Computed values

When the (Mg_Ga + V_Ga) complex in wurtzite GaN (charge -1, spin 3/2, about C1 symmetry, nucleus: Ga with 4 N at 1.93 to 1.95 Å, 3.85 Å from the atom with the most spin) is calculated with HSE06 (remark: the isotropic part lacks core polarization), the principal value of A(⁶⁹Ga) closest to zero is -32.3 MHz, the ⁶⁹Ga A-tensor eigenvalue of intermediate magnitude is -32.9 MHz and the gallium-69 hyperfine parameter along the principal axis of strongest coupling is -33.9 MHz.